formula & space group & case & method & remark & result \\
\hline
MgCd$_3$Hg$_2$Te$_6$ & P3m1, No. 156 & uniaxial strain ε = +1.2% along [1$\bar{1}$00] & r²SCAN & - & energy relative to the unstrained structure 0.600 meV/atom; stress along the uniaxial loading direction (positive for tension) 0.461 GPa \\
TaNiGa & P$\bar{6}$m2, No. 187 & - & MACE-MPA-0 (machine-learned potential) & without LO-TO splitting & highest-frequency Γ mode without LO–TO splitting 264 1/cm \\
ZrTiSn & P4/nmm & - & vdW-DF3-opt2 & - & calculated VBM–CBM gap 0.0 eV \\
Ca$_3$GeF$_2$ & Cmcm, No. 63 & - & PET-MAD-S 1.6 (machine-learned potential) & - & arithmetic mean of the Voigt and Reuss shear moduli 28.32 GPa; polycrystalline Young's modulus (Hill) 69.36 GPa; polycrystalline Poisson's ratio ν (Hill average) 0.225; longitudinal sound speed in the polycrystalline material 5.192 km s⁻¹; isotropic aggregate V$_S$ 3.094 km s⁻¹; Debye temperature (elastic) 366.1 K \\